DFT results

- pristine TiN(100), ordered monolayer of the carboxylic acid C13H23F3O2 (R-COOH → RCOO* + ½ H2, R = 12,12,12-trifluorododecyl), packing density 3.2 molecules/nm², 2 per supercell: rev-vdW-DF2 (remark: this kind of calculation missed its lab check) monolayer thickness d between the uppermost atoms of the uncoated substrate and of the molecules, neglecting H 12.6 Å
- bare (0001)-oriented cobalt surface, ordered monolayer of the carboxylic acid C7H5F9O2 (R-COOH → RCOO* + ½ H2, R = 1H,1H,2H,2H-perfluorohexyl), packing density 3.81 molecules/nm², 2 per supercell: rev-vdW-DF2 (remark: this kind of calculation missed its lab check) monolayer thickness d between the uppermost atoms of the uncoated substrate and of the molecules, neglecting H 10.5 Å
- bare (111)-oriented platinum surface, ordered monolayer of the carboxylic acid C3H6O2 (R-COOH → RCOO* + ½ H2, R = ethyl), packing density 3.75 molecules/nm², 1 per supercell: rev-vdW-DF2 (remark: this kind of calculation missed its lab check) monolayer thickness d between the uppermost atoms of the uncoated substrate and of the molecules, neglecting H 4.3 Å
- uncovered (110) surface of GeO2 with the rutile structure, ordered monolayer of the amine C6H7N (R-NH2 → RNH2*, R = phenyl), packing density 3.74 molecules/nm², 2 per supercell: rev-vdW-DF2 (remark: this kind of calculation missed its lab check; sensitive to the slab's thickness; not every molecule is bonded to the surface) monolayer thickness d between the uppermost atoms of the uncoated substrate and of the molecules, neglecting H 4.0 Å
- uncovered (110) surface of SnO2 with the rutile structure, ordered monolayer of the thiol C11H25NS (R-SH → RS* + H*, R = 11-aminoundecyl, H* on a surface anion), packing density 4.66 molecules/nm², 2 per supercell: rev-vdW-DF2 (remark: this kind of calculation missed its lab check; sensitive to the slab's thickness) monolayer thickness d between the uppermost atoms of the uncoated substrate and of the molecules, neglecting H 14.5 Å
- bare wurtzite ZnO(10-10), ordered monolayer of the phosphonic acid C2H7O3P (R-PO(OH)2 → RPO3H* + H*, R = ethyl, H* on a surface anion), 2.39 molecules per nm², 2 per cell: rev-vdW-DF2 (remark: this kind of calculation missed its lab check; protons moved, so the layer isn't quite the equation's product) monolayer thickness d between the uppermost atoms of the uncoated substrate and of the molecules, neglecting H 4.3 Å